Computed values

r2SCAN+rVV10 gives a surface Mg atom (bonded to 5 O, and to F of the adsorbate; 2.2 Å below the adsorbate-free surface's top heavy atom) beside reacted F2 (split into 2 × F (on Mg)) on bare MgO(100) (coverage 0.71 per nm²) (remark: other products may be lower) a Mg-O bond length (min) of 2.05 angstrom, a Mg-O bond length (max) of 2.13 angstrom and a surface–adsorbate Mg–F bond length of 1.98 angstrom.